{"compound": "ZnCd2Te2Se", "space_group": "P3m1", "method": "G0W0 with spin-orbit coupling", "theoretical E_gap [eV]": 1.30}
{"compound": "Zn2SeS", "space_group": "P-4m2", "method": "the Wannier-Mott model (on r2SCAN's masses and permittivity)", "remark": "by the Wannier-Mott model", "first singlet exciton binding energy using G0W0 levels [eV]": 0.0425}